compound; symmetry; case; measured; functional; remark; computed band gap [eV]
ordered Sc0.5Ga0.5N; R-3m; same cell size and shape as ScInN2; -; GW (G0W0@PBE); -; 2.21
galena (PbS); Fm-3m; shear strain of +3.6% between the [001] and [110] directions; unstrained PbS (cubic, Fm-3m): band gap = 0.41 eV (298 K); HSE06@PBE; -; 0.61
macedonite (O3PbTi); -; -; -; DFT (PBE); -; 1.69
HfGeSi4N8; I-4; +0.5% uniaxial strain along [001]; -; HSE06@PBE; -; 3.90
Cr3O12W; Pm; -; -; rVV10; -; 1.14
PbCl2; -; sheet; -; HSE06@PBE; -; 4.01
C3HfNbTa; P-3m1; ordering with P-3m1 symmetry, 33% of pairs unlike; -; optB88-vdW; -; 0.00
BiSb3SeTe5; R3m; -; -; vdW-DF-cx; doubtful: so small a gap may close between the k-points; 0.02
ordered ZnSi0.25Ge0.75N2; P1; -; -; r²SCAN+D3(BJ); -; 2.48
AlGaN3Sc; I4mm; -; -; HSE06 hybrid DFT; -; 1.96
CTi; P63/mmc; -; -; rVV10; -; 0.00
ordered Ge0.25Si0.75; R3m; (0001) biaxial strain, ε = +2%; -; HSE03; -; 0.83